RPBE on rescaled PBEsol geometries run on Ru [P63/mmc], open step along [1-100] on the (0001) surface, unreconstructed, one layer high (remark: the same calculation in r2SCAN+rVV10 missed its lab check) finished: isolated-step energy per unit length (extrapolated from terrace widths of 4.0 to 9.4 Å) = 211.0 meV/Å
DFT (PBEsol) run on Cu [Fm-3m], A step (close-packed, with a square microfacet) on the (111) surface, unreconstructed, one layer high (remark: the same calculation in r2SCAN+rVV10 missed its lab check) finished: isolated-step energy per unit length (extrapolated from terrace widths of 5.8 to 12.4 Å) = 123.4 meV/Å
RPBE on rescaled PBEsol geometries run on cubic Al [Fm-3m, #225], open [11-2] step on the (111) surface, unreconstructed, monatomic height (remark: the same calculation in r2SCAN+rVV10 missed its lab check) finished: isolated-step energy per unit length (extrapolated from terrace widths of 5.7 to 14.2 Å) = 80.1 meV/Å
LDA on rescaled PBEsol geometries run on cubic W [Im-3m, #229], [1-11] step on the (110) surface, unreconstructed, monatomic height (remark: the same calculation in r2SCAN+rVV10 missed its lab check) finished: isolated-step energy per unit length (extrapolated from terrace widths of 6.4 to 14.2 Å) = 205.7 meV/Å